heavily In-doped diamond (Fd-3m, doping concentration 2.8 × 10²¹ cm⁻³, 1.56% of C lattice sites) (periodically repeated neutral dopants, lattice constants fixed at the undoped r2SCAN values, no SOC) was studied in r2SCAN (remark: not checked against measurements; the valence band edge is ill-defined), where its calculated band center of the lowest spin-majority impurity band in the band gap, measured from the valence band maximum equals 0.16 eV, its calculated minimum energy of the lowest spin-majority impurity band in the band gap, measured from the valence band maximum equals -0.12 eV, its calculated lowest majority-spin in-gap IB top above the VBM equals 0.99 eV, its electron occupancy of the lowest spin-up (majority) impurity band in the gap equals 100 %, its percentage of the lowest majority-spin impurity band in the gap residing on In equals 27 % and its In-neighbor share of the lowest majority-spin in-gap impurity band equals 37 %.
Within HSE06 on r2SCAN geometries, MgZnO2 (Pmc21) with W on 12.5% of the Mg sites (2.6×10²¹ cm⁻³) (ordered alloy, periodic array of neutral dopants, at the undoped r2SCAN lattice, no spin-orbit coupling) (remark: not checked against measurements; the host is distorted throughout the cell) is found to have a calculated band center of the lowest spin-majority impurity band in the band gap, measured from the valence band maximum of 2.22 eV, a calculated minimum energy of the lowest spin-majority impurity band in the band gap, measured from the valence band maximum of 1.85 eV, a calculated lowest majority-spin in-gap IB top above the VBM of 2.32 eV, an electron occupancy of the lowest spin-up (majority) impurity band in the gap of 100 %, a percentage of the lowest majority-spin impurity band in the gap residing on W of 28 % and a W-neighbor share of the lowest majority-spin in-gap impurity band of 18 %.
AlN (space group P63mc) doped with 3.0×10²¹ cm⁻³ C (6.25% of the Al sublattice) (neutral dopants repeated periodically, r2SCAN lattice constants of the undoped host, site symmetry m (C_s), SOC neglected) was studied in r2SCAN (remark: not checked against measurements), where its calculated band center of the lowest spin-majority impurity band in the band gap, measured from the valence band maximum equals 0.52 eV, its calculated minimum energy of the lowest spin-majority impurity band in the band gap, measured from the valence band maximum equals 0.17 eV, its calculated lowest majority-spin in-gap IB top above the VBM equals 0.71 eV, its electron occupancy of the lowest spin-up (majority) impurity band in the gap equals 100 %, its percentage of the lowest majority-spin impurity band in the gap residing on C equals 2 % and its C-neighbor share of the lowest majority-spin in-gap impurity band equals 65 %.